Relaxed structures from a DFT study of interstitial He at the perfect 60° dislocation in Si (Fd-3m)

They can include metastable forms and reference structures, such as a clean host or a free molecule. Learned potentials proposed many of the starting structures, and made any amorphous part.

The defect in the dipole's cell (HeSi576), relaxed in r2SCAN:
577
Lattice="18.2425 -18.9558 -1.0481 21.6862 18.9558 0.6063 0 0 15.3992" pbc="T T T"
Si 23.83 -0.401 -0.179
Si 25.972 0.443 -0.187
Si 17.628 -2.762 -0.061
Si 19.82 -16.202 0.007
Si 22.106 -15.404 0.02
Si 20.048 -6.724 0.05
Si 22.259 -5.928 0.048
Si 15.478 -3.596 0.006
Si 22.102 -3.562 -0.036
Si 24.308 -2.742 -0.018
Si 15.483 -15.431 0.063
Si 15.637 -13.079 0.132
Si 22.272 -13.036 0.07
Si 24.546 -12.274 0.111
Si 17.842 -12.25 0.086
Si 17.889 -9.89 0.105
Si 24.591 -9.88 0.108
Si 20.1 -9.087 0.081
Si 13.5 -6.829 0.144
Si 26.839 -6.657 0.122
Si 15.642 -5.949 0.086
Si 29.088 -3.324 0.135
Si 11.299 -3.177 0.142
Si 13.541 -9.147 0.173
Si 26.847 -9.081 0.167
Si 29.091 -5.771 0.184
Si 11.341 -9.875 0.34
Si 31.55 -2.646 0.327
Si 10.893 -0.93 0.33
Si 32.232 -0.321 0.439
Si 9.127 -6.14 0.48
Si 38.792 -0.426 0.509
Si 34.504 0.4 0.512
Si 6.912 -6.78 0.602
Si 9.143 -3.855 0.586
Si 34.95 2.736 0.724
Si 4.989 -2.746 0.754
Si 30.791 3.858 0.891
Si 33.026 6.776 0.877
Si 5.434 -0.411 0.967
Si 7.709 0.309 1.037
Si 1.143 0.411 0.971
Si 30.809 6.142 0.996
Si 8.4 2.618 1.132
Si 28.596 9.87 1.139
Si 29.053 0.949 1.155
Si 28.633 3.188 1.338
Si 10.843 3.287 1.341
Si 10.842 5.74 1.296
Si 26.437 6.822 1.336
Si 13.087 9.056 1.314
Si 26.397 9.14 1.307
Si 24.3 13.069 1.347
Si 17.678 5.91 1.433
Si 24.297 5.936 1.395
Si 13.095 6.631 1.359
Si 19.89 6.708 1.431
Si 19.837 9.071 1.4
Si 15.343 9.859 1.373
Si 22.047 9.877 1.375
Si 22.095 12.236 1.394
Si 15.388 12.254 1.371
Si 17.662 13.019 1.411
Si 24.456 15.42 1.416
Si 15.625 2.724 1.495
Si 22.313 2.747 1.543
Si 17.833 3.545 1.515
Si 24.462 3.583 1.475
Si 17.828 15.388 1.461
Si 20.115 16.187 1.473
Si 13.977 -0.458 1.674
Si 20.542 -0.414 1.727
Si 16.116 0.387 1.663
Si 22.719 0.404 1.736
Si 27.204 -0.3 1.757
Si 18.755 -15.4 1.944
Si 18.757 -3.568 1.88
Si 25.522 -3.511 1.94
Si 14.377 -2.808 1.926
Si 20.941 -2.762 1.869
Si 16.519 -16.238 1.967
Si 18.927 -13.04 2.001
Si 21.166 -12.241 1.996
Si 21.217 -9.873 2.005
Si 16.797 -9.095 2.035
Si 23.454 -9.087 2.023
Si 16.739 -6.742 2.011
Si 23.415 -6.708 1.986
Si 18.923 -5.928 1.967
Si 25.648 -5.895 2.023
Si 12.364 -3.905 2.046
Si 27.756 -2.643 2.003
Si 14.582 -12.253 2.065
Si 14.614 -9.918 2.094
Si 27.973 -9.927 2.111
Si 30.225 -6.627 2.137
Si 12.435 -6.187 2.122
Si 32.514 -5.883 2.244
He 30.065 -1.474 2.238
Si 10.237 -9.159 2.304
Si 32.632 -3.495 2.282
Si 34.981 -2.762 2.346
Si 31.202 0.776 2.257
Si 10.23 -6.859 2.366
Si 35.497 -0.43 2.435
Si 8.124 -2.95 2.546
Si 37.767 0.381 2.453
Si 5.863 -5.961 2.551
Si 5.937 -3.635 2.647
Si 33.973 3.633 2.667
Si 10.846 -0.897 2.775
Si 31.768 2.983 2.762
Si 34.063 5.959 2.773
Si 2.187 -0.398 2.896
Si 4.476 0.404 2.935
Si 8.568 -0.669 2.958
Si 4.951 2.741 2.993
Si 29.716 6.834 2.975
Si 29.697 9.136 3.036
Si 7.299 3.462 3.059
Si 7.419 5.853 3.092
Si 27.549 6.057 3.244
Si 9.708 6.594 3.197
Si 11.962 9.896 3.221
Si 25.307 9.938 3.226
Si 12.151 2.623 3.322
Si 14.287 5.874 3.306
Si 16.522 6.689 3.345
Si 23.192 6.727 3.318
Si 16.482 9.069 3.308
Si 23.137 9.082 3.294
Si 18.721 9.858 3.325
Si 18.772 12.227 3.333
Si 25.343 12.264 3.258
Si 21.012 13.028 3.329
Si 25.561 2.794 3.417
Si 14.398 3.492 3.384
Si 21.178 3.557 3.447
Si 27.643 3.733 3.374
Si 21.008 5.915 3.363
Si 21.188 15.389 3.387
Si 23.431 16.22 3.37
Si 12.692 0.304 3.502
Si 18.996 2.746 3.462
Si 17.224 -0.424 3.63
Si 19.388 0.399 3.623
Si 23.931 -0.392 3.683
Si 26.1 0.484 3.68
Si 22.107 -3.557 3.816
Si 17.636 -2.767 3.795
Si 24.32 -2.742 3.841
Si 19.82 -16.198 3.858
Si 15.466 -15.43 3.9
Si 22.102 -15.397 3.87
Si 22.269 -13.032 3.919
Si 17.84 -12.251 3.934
Si 20.1 -9.086 3.929
Si 20.049 -6.721 3.897
Si 15.641 -5.956 3.941
Si 22.262 -5.925 3.898
Si 15.489 -3.601 3.851
Si 11.221 -2.997 3.856
Si 15.63 -13.076 3.971
Si 24.543 -12.272 3.958
Si 17.888 -9.891 3.954
Si 24.589 -9.881 3.956
Si 26.844 -9.086 4.016
Si 13.512 -6.87 4.049
Si 26.83 -6.664 3.973
Si 29.081 -5.789 4.04
Si 29.058 -3.356 4.001
Si 13.544 -9.18 4.053
Si 11.338 -9.9 4.196
Si 31.5 -2.651 4.203
Si 32.055 -0.293 4.198
Si 9.136 -6.095 4.318
Si 34.4 0.412 4.323
Si 6.922 -6.753 4.444
Si 9.136 -3.796 4.41
Si 38.803 -0.431 4.364
Si 5.014 -2.747 4.62
Si 34.923 2.737 4.56
Si 33.016 6.748 4.736
Si 1.131 0.417 4.815
Si 30.802 3.796 4.775
Si 5.534 -0.423 4.857
Si 30.801 6.093 4.864
Si 7.879 0.288 4.975
Si 8.433 2.624 4.993
Si 28.599 9.895 4.984
Si 26.424 6.863 5.133
Si 26.393 9.173 5.128
Si 10.858 3.295 5.2
Si 10.848 5.745 5.15
Si 24.298 5.942 5.239
Si 13.099 6.632 5.211
Si 13.089 9.057 5.166
Si 15.344 9.857 5.225
Si 22.048 9.877 5.226
Si 22.096 12.238 5.246
Si 15.39 12.25 5.222
Si 24.306 13.065 5.209
Si 15.614 2.723 5.343
Si 28.718 2.985 5.322
Si 24.451 3.586 5.329
Si 17.675 5.906 5.284
Si 19.888 6.705 5.284
Si 19.836 9.07 5.251
Si 17.664 13.014 5.261
Si 17.832 15.381 5.31
Si 24.471 15.419 5.28
Si 20.115 16.183 5.321
Si 22.304 2.752 5.385
Si 17.829 3.539 5.366
Si 13.846 -0.503 5.497
Si 16.012 0.375 5.498
Si 20.554 -0.415 5.558
Si 22.718 0.408 5.55
Si 18.761 -3.572 5.734
Si 20.943 -2.763 5.72
Si 27.25 -0.324 5.678
Si 16.505 -16.233 5.81
Si 18.748 -15.403 5.793
Si 21.164 -12.243 5.847
Si 23.413 -6.709 5.838
Si 18.93 -5.931 5.818
Si 12.292 -3.737 5.809
Si 25.534 -3.514 5.801
Si 14.379 -2.811 5.763
Si 18.923 -13.043 5.851
Si 14.594 -12.274 5.922
Si 21.215 -9.875 5.856
Si 16.801 -9.095 5.887
Si 23.453 -9.089 5.873
Si 16.746 -6.741 5.862
Si 12.387 -6.062 5.938
Si 25.647 -5.897 5.878
Si 27.779 -2.648 5.868
Si 14.629 -9.948 5.954
Si 27.974 -9.922 5.962
Si 30.229 -6.625 5.99
Si 10.239 -9.142 6.145
Si 32.516 -5.873 6.089
Si 32.643 -3.48 6.127
Si 10.221 -6.839 6.205
Si 34.988 -2.756 6.188
Si 35.46 -0.417 6.244
Si 31.372 0.66 6.22
Si 37.749 0.385 6.283
Si 5.881 -5.956 6.406
Si 8.186 -2.95 6.419
Si 29.093 0.884 6.404
Si 5.981 -3.626 6.511
Si 34 3.626 6.533
Si 31.814 2.941 6.636
Si 34.073 5.953 6.629
Si 2.167 -0.394 6.726
Si 4.437 0.417 6.745
Si 4.95 2.747 6.835
Si 29.707 6.855 6.816
Si 8.77 -0.726 6.915
Si 7.299 3.478 6.9
Si 7.418 5.863 6.938
Si 29.7 9.154 6.877
Si 9.708 6.601 7.046
Si 27.575 3.894 7.132
Si 27.502 6.177 7.058
Si 23.142 9.084 7.144
Si 11.964 9.898 7.073
Si 25.325 9.913 7.086
Si 25.361 12.25 7.114
Si 12.153 2.591 7.181
Si 14.395 3.481 7.238
Si 14.284 5.866 7.158
Si 21.016 5.914 7.213
Si 16.518 6.684 7.195
Si 23.2 6.73 7.169
Si 16.48 9.064 7.158
Si 18.718 9.855 7.175
Si 18.769 12.223 7.184
Si 21.008 13.025 7.179
Si 21.18 15.386 7.235
Si 23.416 16.225 7.212
Si 18.999 2.746 7.312
Si 25.563 2.793 7.254
Si 21.183 3.553 7.301
Si 17.223 -0.42 7.446
Si 12.755 0.278 7.425
Si 23.825 -0.403 7.519
Si 19.4 0.398 7.454
Si 25.964 0.441 7.506
Si 17.627 -2.762 7.639
Si 19.82 -16.201 7.707
Si 22.107 -15.403 7.72
Si 22.259 -5.928 7.749
Si 15.478 -3.597 7.706
Si 22.104 -3.562 7.667
Si 24.311 -2.741 7.688
Si 15.48 -15.432 7.764
Si 15.635 -13.081 7.832
Si 22.272 -13.035 7.77
Si 17.841 -12.251 7.787
Si 24.547 -12.273 7.811
Si 17.889 -9.891 7.805
Si 24.593 -9.878 7.808
Si 20.1 -9.087 7.781
Si 13.499 -6.831 7.844
Si 20.047 -6.724 7.75
Si 26.841 -6.653 7.823
Si 15.641 -5.95 7.786
Si 29.094 -3.308 7.843
Si 11.298 -3.178 7.841
Si 13.54 -9.149 7.873
Si 26.849 -9.079 7.868
Si 29.095 -5.763 7.888
Si 11.34 -9.878 8.04
Si 31.536 -2.632 8.049
Si 10.893 -0.93 8.03
Si 32.228 -0.321 8.142
Si 9.127 -6.14 8.18
Si 38.793 -0.425 8.208
Si 34.503 0.398 8.213
Si 6.912 -6.78 8.302
Si 9.143 -3.855 8.285
Si 34.947 2.734 8.426
Si 4.989 -2.745 8.453
Si 30.793 3.846 8.595
Si 33.024 6.772 8.577
Si 5.434 -0.411 8.666
Si 7.709 0.309 8.737
Si 1.143 0.412 8.671
Si 30.809 6.132 8.699
Si 29.045 0.917 8.849
Si 8.4 2.618 8.832
Si 28.595 9.871 8.84
Si 28.639 3.166 9.037
Si 10.843 3.287 9.041
Si 10.842 5.74 8.996
Si 26.438 6.82 9.035
Si 13.088 9.054 9.016
Si 26.397 9.138 9.006
Si 24.3 13.069 9.047
Si 17.679 5.909 9.132
Si 24.297 5.936 9.094
Si 13.095 6.629 9.06
Si 19.89 6.707 9.13
Si 19.837 9.071 9.099
Si 15.343 9.859 9.073
Si 22.047 9.876 9.074
Si 22.095 12.236 9.093
Si 15.39 12.254 9.07
Si 17.664 13.019 9.11
Si 24.456 15.42 9.115
Si 15.625 2.723 9.195
Si 22.312 2.747 9.242
Si 17.833 3.544 9.215
Si 24.462 3.582 9.174
Si 17.832 15.388 9.16
Si 20.117 16.187 9.173
Si 13.977 -0.458 9.374
Si 20.542 -0.414 9.427
Si 16.117 0.387 9.363
Si 22.719 0.404 9.436
Si 27.186 -0.294 9.456
Si 18.756 -15.4 9.644
Si 18.756 -3.569 9.58
Si 25.544 -3.5 9.644
Si 14.377 -2.808 9.625
Si 20.94 -2.762 9.57
Si 16.519 -16.238 9.667
Si 18.928 -13.039 9.7
Si 21.167 -12.239 9.695
Si 21.219 -9.871 9.705
Si 16.795 -9.098 9.735
Si 23.457 -9.082 9.722
Si 16.737 -6.744 9.711
Si 23.419 -6.702 9.686
Si 18.921 -5.929 9.667
Si 25.654 -5.885 9.724
Si 12.364 -3.906 9.745
Si 27.785 -2.609 9.703
Si 14.575 -12.261 9.765
Si 14.611 -9.924 9.794
Si 27.974 -9.925 9.811
Si 30.229 -6.623 9.836
Si 12.435 -6.188 9.821
Si 32.518 -5.882 9.942
Si 10.236 -9.16 10.004
Si 32.638 -3.494 9.979
Si 34.986 -2.761 10.045
Si 31.169 0.715 9.964
Si 10.229 -6.86 10.065
Si 35.499 -0.43 10.134
Si 5.863 -5.96 10.25
Si 8.124 -2.95 10.245
Si 37.769 0.381 10.152
Si 5.937 -3.634 10.347
Si 33.955 3.616 10.368
Si 10.846 -0.897 10.475
Si 31.751 2.939 10.46
Si 34.055 5.946 10.473
Si 2.188 -0.398 10.596
Si 4.477 0.405 10.635
Si 8.568 -0.669 10.657
Si 4.952 2.742 10.693
Si 29.716 6.832 10.674
Si 29.697 9.135 10.735
Si 7.299 3.463 10.759
Si 7.42 5.854 10.792
Si 27.55 6.052 10.941
Si 9.709 6.596 10.897
Si 11.963 9.898 10.921
Si 25.307 9.939 10.924
Si 12.151 2.623 11.022
Si 14.288 5.873 11.006
Si 16.523 6.688 11.044
Si 23.192 6.727 11.018
Si 16.483 9.068 11.007
Si 23.136 9.082 10.993
Si 18.721 9.857 11.024
Si 18.773 12.226 11.033
Si 25.343 12.264 10.957
Si 21.013 13.028 11.029
Si 25.561 2.796 11.117
Si 14.399 3.491 11.084
Si 21.178 3.557 11.147
Si 27.646 3.726 11.07
Si 21.008 5.915 11.062
Si 21.19 15.388 11.086
Si 23.433 16.22 11.069
Si 12.692 0.304 11.202
Si 18.996 2.746 11.162
Si 17.225 -0.424 11.33
Si 19.389 0.399 11.324
Si 23.93 -0.391 11.384
Si 26.097 0.488 11.386
Si 22.109 -3.555 11.515
Si 17.635 -2.768 11.495
Si 24.324 -2.74 11.538
Si 19.821 -16.198 11.557
Si 15.464 -15.431 11.599
Si 22.103 -15.396 11.569
Si 22.271 -13.03 11.618
Si 17.839 -12.252 11.634
Si 20.1 -9.086 11.628
Si 20.05 -6.721 11.596
Si 15.64 -5.956 11.641
Si 22.263 -5.923 11.597
Si 15.488 -3.602 11.551
Si 11.221 -2.997 11.555
Si 15.629 -13.077 11.67
Si 24.545 -12.269 11.658
Si 17.888 -9.891 11.653
Si 24.592 -9.876 11.656
Si 26.848 -9.078 11.716
Si 13.512 -6.871 11.748
Si 26.838 -6.653 11.671
Si 29.089 -5.766 11.732
Si 29.079 -3.315 11.683
Si 13.543 -9.181 11.752
Si 11.337 -9.902 11.895
Si 31.504 -2.639 11.884
Si 32.057 -0.301 11.905
Si 9.136 -6.094 12.017
Si 34.402 0.41 12.022
Si 6.921 -6.752 12.143
Si 9.136 -3.796 12.11
Si 38.805 -0.431 12.063
Si 5.014 -2.747 12.32
Si 34.922 2.736 12.259
Si 33.015 6.746 12.435
Si 1.133 0.417 12.515
Si 30.802 3.79 12.469
Si 5.535 -0.423 12.557
Si 30.801 6.088 12.561
Si 7.879 0.288 12.674
Si 8.433 2.624 12.692
Si 28.598 9.896 12.682
Si 10.848 5.745 12.85
Si 26.423 6.863 12.828
Si 26.393 9.173 12.825
Si 10.858 3.295 12.9
Si 24.298 5.943 12.938
Si 13.099 6.632 12.91
Si 13.089 9.056 12.865
Si 15.345 9.856 12.923
Si 22.048 9.877 12.926
Si 15.393 12.248 12.92
Si 22.097 12.238 12.945
Si 24.306 13.064 12.908
Si 15.614 2.723 13.042
Si 28.717 2.99 13.024
Si 24.451 3.587 13.029
Si 17.675 5.906 12.984
Si 19.888 6.705 12.984
Si 19.837 9.07 12.951
Si 17.666 13.014 12.961
Si 17.836 15.38 13.008
Si 24.471 15.419 12.98
Si 20.118 16.183 13.02
Si 22.305 2.752 13.085
Si 17.83 3.539 13.066
Si 13.846 -0.503 13.197
Si 16.012 0.375 13.198
Si 20.555 -0.414 13.258
Si 22.72 0.409 13.253
Si 18.76 -3.572 13.432
Si 20.942 -2.762 13.417
Si 27.253 -0.32 13.382
Si 16.506 -16.233 13.508
Si 18.749 -15.403 13.492
Si 18.924 -13.042 13.55
Si 21.164 -12.242 13.546
Si 23.415 -6.708 13.536
Si 18.93 -5.93 13.517
Si 12.292 -3.736 13.509
Si 25.539 -3.511 13.496
Si 14.379 -2.811 13.463
Si 14.594 -12.273 13.621
Si 21.215 -9.874 13.555
Si 16.801 -9.095 13.586
Si 23.454 -9.088 13.572
Si 16.746 -6.741 13.561
Si 12.387 -6.061 13.637
Si 25.649 -5.894 13.575
Si 27.785 -2.643 13.56
Si 14.629 -9.948 13.653
Si 27.974 -9.921 13.66
Si 30.228 -6.62 13.683
Si 10.24 -9.141 13.843
Si 32.518 -5.877 13.785
Si 32.647 -3.487 13.808
Si 10.221 -6.839 13.904
Si 34.989 -2.756 13.884
Si 35.461 -0.418 13.944
Si 31.37 0.662 13.921
Si 37.75 0.385 13.982
Si 5.881 -5.956 14.106
Si 8.186 -2.95 14.119
Si 29.093 0.893 14.109
Si 5.982 -3.626 14.211
Si 33.999 3.627 14.232
Si 31.812 2.944 14.334
Si 34.073 5.953 14.328
Si 2.167 -0.394 14.426
Si 4.437 0.417 14.445
Si 4.951 2.747 14.534
Si 29.706 6.857 14.511
Si 8.77 -0.726 14.615
Si 7.299 3.478 14.599
Si 7.418 5.864 14.637
Si 29.7 9.156 14.574
Si 9.708 6.602 14.745
Si 27.57 3.904 14.829
Si 27.5 6.184 14.755
Si 23.142 9.084 14.844
Si 11.963 9.902 14.769
Si 25.325 9.913 14.785
Si 25.361 12.25 14.813
Si 12.153 2.592 14.88
Si 14.395 3.481 14.937
Si 14.284 5.866 14.858
Si 21.016 5.914 14.913
Si 16.518 6.685 14.895
Si 23.2 6.73 14.868
Si 16.48 9.065 14.858
Si 18.718 9.855 14.875
Si 18.769 12.223 14.885
Si 21.008 13.025 14.879
Si 21.18 15.385 14.936
Si 23.416 16.224 14.912
Si 18.999 2.746 15.012
Si 25.564 2.794 14.955
Si 21.183 3.554 15.001
Si 17.223 -0.419 15.146
Si 12.754 0.278 15.125
Si 19.4 0.399 15.154
